DFT results

tetragonal Sc2MoGa5 in I4mm, tetragonal by MS-PBEl => density of states within about 0.2 eV of the Fermi level 0.412 states/eV per atom